Computed values

Within r2SCAN+rVV10, TlNaCl₂ in P6₃/mmc, hexagonal is found to have a crystal density of 4.72 g/cm3, a signed distance to the hull of all other phases (positive above) of 35 meV per atom and an E_coh of 3.17 eV/atom.
Within HSE06, Li4BiSe2Br3 in R-3m is found to have a calculated band gap of 2.20 eV.